First-principles data

At the RS-DDH level, a neutral B vacancy (V_B) in CuRaB2O5 (C2, #5) (27-site supercell) shows a computed gap between the highest occupied and lowest unoccupied levels of 2.715 eV, a total magnetization of the cell of 4 μ_B and a maximum site-projected spin moment of 0.795 μ_B.